diamond cubic elemental silicon (Fd-3m), Pt_Si-Te_Si complex, charge +2, atom: Te with 3 Si at 2.57 to 2.59 Å and 1 Pt at 2.59 Å, part of the defect
functional: r2SCAN ΔSCF
remark: such values missed their lab check, which had only other elements; one k-point can split like atoms by about 0.3 eV
Te 3d XPS chemical shift vs. Te on the Si site (q = +2): -0.54 eV
initial-state term of ΔE_B(Te 3d) (reference: Te on the Si site, defect charge +2): -0.57 eV
Te 3d XPS shift due to final-state effects (referenced to tellurium substituting for silicon in the +2 charge state): 0.03 eV

InGaZnO4 (R3m) with Br on 1.56% of the O sites (7.7×10²⁰ cm⁻³), crystal with Ga and Zn in separate layers, periodic array of neutral dopants, site beside 1 Ga and 3 Zn, at the undoped r2SCAN lattice, no spin-orbit coupling
functional: LAK on r2SCAN geometries
remark: the same calculation in HSE06 missed its lab check
rigid-band optical mass m*_opt along c of the undoped crystal at matched electron density: 0.400 m0
m*_opt ⊥ c (undoped host, rigid bands, same n): 0.391 m0